Simulation summary

Crystal, Symmetry, Case, Functional, Result
AuInPd2, "Pmma, #51", -, DFT-r2SCAN, "electrons per atom (filled shells, Pd 4d) 9.4; band centre from the Fermi level (filled shells, Pd 4d) -2.87 eV; electrons per atom (filled shells, Au 5d) 9.7; band centre from the Fermi level (filled shells, Au 5d) -4.41 eV; electrons per atom (filled shells, In 5s) 1.1; band centre from the Fermi level (filled shells, In 5s) -6.53 eV"
NiCoFeO4, Imma, -, r²SCAN+U, "electrons per atom (filled shells, Ni 3d) 8.2; band centre from the valence band top (filled shells, Ni 3d) -2.69 eV; electrons per atom (filled shells, Co 3d) 7.1; band centre from the valence band top (filled shells, Co 3d) -2.85 eV; electrons per atom (filled shells, Fe 3d) 5.7; band centre from the valence band top (filled shells, Fe 3d) -5.93 eV"
CdMg2S5Zn2, "I-4m2, #119", -, r²SCAN shifted to the HSE06 gap, refractive index at long wavelengths 2.15; electronic permittivity 4.64; refractive index at 589 nm 2.24; birefringence at long wavelengths 0.001; birefringence at 589 nm 0.002; Abbe number 19
CLaZn, "C2/m, #12", -, DFT-r2SCAN, "electrons per atom (filled shells, La 5d) 2.2; band centre from the Fermi level (filled shells, La 5d) -2.34 eV; electrons per atom (filled shells, La 4f) 0.2; band centre from the Fermi level (filled shells, La 4f) -1.94 eV; electrons per atom (filled shells, Zn 3d) 10; band centre from the Fermi level (filled shells, Zn 3d) -7.24 eV"
AgNiS3Sb, "P2_12_12_1, #19", antimony-121 Mössbauer spectra, DFT-r2SCAN, isomer shift against InSb (Sb) -4.46 mm/s; quadrupole coupling (Sb) 11.70 mm/s; field gradient Vzz (Sb) -26.7 ×10²¹ V/m²; field gradient's asymmetry (Sb) 0.45
ordered ScAs0.5P0.5, "R-3m, #166", -, DFT-r2SCAN, elastic constant (C11) 179 GPa; elastic constant (C12) 49.9 GPa; elastic constant (C13) 62.2 GPa; elastic constant (C33) 167 GPa; elastic constant (C44) 77.0 GPa; elastic constant (C14) 17.0 GPa
CoNNi2Zn, "P4/mmm, #123", -, DFT-r2SCAN, mean Bader basin volume (Co) 10.5 Å³; mean Bader basin volume (Ni) 10.7 Å³; mean Bader basin volume (Zn) 12.3 Å³; mean Bader basin volume (N) 7.7 Å³
ThRhAl, P-62m, -, DFT-r2SCAN, colour CIELAB (L*) 76; colour CIELAB (a*) 4; colour CIELAB (b*) 3; colour CIELAB (C*) 5
Mg2Pd8Zn, "P4/mmm, #123", -, DFT-r2SCAN, resistivity times mean free path along worst axis 14.3 ×10⁻¹⁶ Ω m²
C2H8Cl6CuNZr, "P2_1/c, #14", -, r²SCAN+rVV10, formation energy -0.91 eV/atom
ordered BaIn0.25Ga0.75, "Pmm2, #25", -, DFT-r2SCAN, states at the Fermi level 0.82 per eV per atom
Rh10BP4, R-3m, -, DFT-r2SCAN, interband ε2 (3 eV) 8.6; interband ε2 (5 eV) 11
Ba2Pt3Si4Zn, "P-4m2, #115", -, DFT-r2SCAN, colour CIELAB (L*) 79; colour CIELAB (a*) 0.00; colour CIELAB (b*) 10; colour CIELAB (C*) 10
lutetium nickel borocarbide, "I4/mmm, #139", -, DFT-r2SCAN, states at the Fermi level per eV per atom of its element (Lu 5d) 0.53; states at the Fermi level per eV per atom of its element (Lu 4f) 0.006; states at the Fermi level per eV per atom of its element (Ni 3d) 0.79; states at the Fermi level per eV per atom of its element (B 2p) 0.26; states at the Fermi level per eV per atom of its element (C 2p) 0.12
RuTa5, "C2/m, #12", -, DFT-r2SCAN, plasma frequency 5.88 eV; rms Fermi velocity 5.81 ×10⁵ m/s; resistivity times mean free path 8.95 ×10⁻¹⁶ Ω m²; lowest plasma frequency 4.86 eV; highest plasma frequency 6.34 eV; resistivity times mean free path along best axis 7.73 ×10⁻¹⁶ Ω m²
AlGa5Zn, "P4/mmm, #123", -, DFT-r2SCAN, reflectance (450 nm) 89 %; reflectance (550 nm) 89 %; reflectance (633 nm) 88 %; reflectance (650 nm) 88 %